DFT results

rev-vdW-DF2 gives a 180°-twisted ZrSe2 bilayer shifted halfway from AbC AcB to AbC BaC stacking (sites lettered from the bottom, anions in capitals, in an applied vertical field D/ε0, positive upward, atoms held fixed) (remark: not checked against measurements) an energy relative to AbC AcB stacking at -2 V/nm of 11.79 meV per unit cell, an energy relative to AbC AcB stacking at -1 V/nm of 12.49 meV per unit cell, an energy relative to AbC AcB stacking at -0.4 V/nm of 12.87 meV per unit cell, an energy relative to AbC AcB stacking at 0 V/nm of 13.12 meV per unit cell, an energy relative to AbC AcB stacking at 0.4 V/nm of 13.36 meV per unit cell and an energy relative to AbC AcB stacking at 1 V/nm of 13.70 meV per unit cell.
r2SCAN+rVV10 predicts that a vacuum-separated Hf0.5Zr0.5O2 (101) slab containing 8 cation planes and constructed from the non-centrosymmetric orthorhombic structure (space group Pca2_1) (polar axis c, Hf and Zr in alternate planes, with 3 × (O replaced by 2 F) on each face per 37 Å² cell) (remark: not checked against measurements) has a mean bond length of F bound to 1 cation (at the polarization's negative face) of 1.88 Å, a mean Bader charge of F bound to 1 cation (at the polarization's negative face) of -0.65 e, a mean bond length of F bound to 2 cations (at the polarization's negative face) of 2.12 Å, a mean Bader charge of F bound to 2 cations (at the polarization's negative face) of -0.74 e, a mean bond length of F bound to 3 cations (at the polarization's negative face) of 2.16 Å and a mean Bader charge of F bound to 3 cations (at the polarization's negative face) of -0.78 e.
HSE06-D3//r2SCAN+rVV10 predicts that tricarbonyl(1,3-cyclohexadiene)ruthenium adsorbed on α-cristobalite SiO2(101) with 4.9 single silanols per nm² (coverage 0.61 per nm², intact) (remark: the same calculation in r2SCAN+rVV10 missed its lab check) has an adsorption energy (negative if bound) of -0.73 eV.
LC-ωPBE-D3(BJ)/SMD//B3LYP-D4 with no outer waters gives the aqueous conversion of [Co(OH)4(H2O)2]⁻ (octahedral, singlet) to [Co(OH)4(H2O)]⁻ (trigonal bipyramidal, quintet) (balanced by liquid water) (remark: not checked against measurements) a standard Gibbs energy change at 25 °C of -36.1 kJ/mol.
rev-vdW-DF2 predicts that Si(CH3)3(OC(CH3)(CHC(CH3)(O)))(ads) on Mo(110) has a shortest bond from adsorbate C to surface Mo of 2.21 Å, a shortest bond from adsorbate O to surface Mo of 2.11 Å, a longest C-C bond length within the adsorbate of 1.52 Å, a longest C-O bond length within the adsorbate of 1.47 Å, a O-Si bond length within the adsorbate of 1.74 Å and a longest Si-C bond length within the adsorbate of 1.87 Å.
r2SCAN+rVV10 gives the reaction [CO2]H* + RuO4 → [CO2]ORuO2(OH)* at a full inhibitor layer of HCOOH (bound by HCOOH + NH2* → CHO2* + NH3; 4.3 per nm²) on amorphous Si3N4 surface with 4.3 NH2 nm⁻² and 4.3 NH nm⁻² (1.16 nm² cell) (remark: not checked against measurements; its edge-sharing tetrahedra may be unusually reactive; one patch of a glass that a learned potential made; the slab has a lower form) a transition-state energy (relative to the separated reactants) of 0.16 eV, an activation barrier (from the adsorbed state) of 0.69 eV and a reaction energy (from the separated reactants to the adsorbed products) of -2.31 eV.
rev-vdW-DF2 predicts that adsorbed CHC on the (0001) surface of cobalt (0.85 nm² cell) (remark: not checked against measurements) has a mean formation energy per adsorbate (8.2 per nm², against CH4(g) and H2(g)) of 3.00 eV.
rev-vdW-DF2 predicts that CFO(a) → CF(a) + O(a) on the Ru(0001) facet has a O-C distance in the transition state (breaking bond) of 1.83 Å, a magnitude of the transition state's imaginary frequency (rigid slab) of 543 cm-1, a net Bader charge on the adsorbate in the transition state of -0.96 e and a zero-point correction to the forward barrier of -0.07 eV.
scalar-relativistic CCSD(T) predicts that an isolated pair of neutral V and Rb atoms (lowest electronic state found, relative to the separate atoms) (remark: not checked against measurements) has an interaction energy (0.8 Å apart) of 315.9 eV, an interaction energy (0.9 Å apart) of 198.1 eV, an interaction energy (1 Å apart) of 128.0 eV, an interaction energy (1.1 Å apart) of 84.14 eV, an interaction energy (1.2 Å apart) of 55.74 eV and an interaction energy (1.3 Å apart) of 37.46 eV.
ωB97M-V without VV10//ωB97X-D3(BJ) gives gaseous InCl2(NMe2) (name: dichloro(dimethylamido)indium) (remark: not checked against measurements) a mean static electronic polarizability of 14.6 Å³.
HISS predicts that a vacant O site with NH introduced, located close to where amorphous SiO2 meets amorphous InGaZnO4 in model 2 (1.7 Å into the amorphous SiO2 from interface 1) (remark: one site in one model; includes a wider rearrangement of the stack; the passivant doesn't stay bonded at the defect; not checked against measurements) has a binding energy (positive if bound) relative to a free NH radical (Fermi level at the VBM of amorphous InGaZnO4) of 4.71 eV and a binding energy (positive if bound) relative to a free NH radical (Fermi level at mid-gap of amorphous InGaZnO4) of 4.90 eV.
r2SCAN meta-GGA gives Mn at the coincidence interface of Cu(111) with Si-terminated 3C-SiC(111) (substituting on the most open Cu site, one solute atom per 0.72 nm², matched at 13:9 surface cells, rotated by 13.9°, SiC strained by -1.4% and -1.4%) (remark: not checked against measurements; an idealized interface, with no sites tried inside the SiC) a segregation energy from a substitutional site in bulk Cu (negative if bound) of -0.04 eV.
r2SCAN meta-GGA predicts that Re on In's site in bixbyite In2O3 [Ia-3] (in its lowest form at each charge) (remark: not checked against measurements) has a relaxation volume (charge +2, Fermi level at the valence band top) of -2.6 Å³ and a relaxation volume (charge +2, Fermi level at the conduction band bottom) of 8.2 Å³.
HSE06 hybrid DFT predicts that substitutional In on the Mo site in freestanding 2H-MoTe2 monolayer (remark: the defect holds the carrier little better than the perfect sheet does; such values missed their lab check) has a transition level above valence band (-1/-2) of 1.43 eV, a transition level below conduction band (-1/-2) of 0.14 eV and a transition level relative to the vacuum level (-1/-2) of -3.78 eV.
scalar-relativistic ωB97M-V predicts that an isolated pair of neutral Si and Ta atoms (lowest electronic state found, relative to the separate atoms) (remark: not checked against measurements; lacks spin-orbit coupling, which matters here) has an interaction energy (0.9 Å apart) of 185.3 eV, an interaction energy (1 Å apart) of 118.2 eV, an interaction energy (1.1 Å apart) of 74.75 eV, an interaction energy (1.2 Å apart) of 47.49 eV, an interaction energy (1.3 Å apart) of 30.41 eV and an interaction energy (1.4 Å apart) of 19.33 eV.
HSE06 on r2SCAN+rVV10 geometries predicts that substitutional Hf on the Al site at the 180° domain wall lying in the (10-10) plane of wurtzite AlN (the zigzag inversion boundary IDB*, at +4% biaxial strain across the polar axis, charge +1, one defect per 94 Å² of wall) (remark: not checked against measurements; uncorrected for its images' field, which can attract the wall) has a binding energy to the wall (positive if they attract) of 0.123 eV and a size of its energy difference between the two domains of 0.000 eV.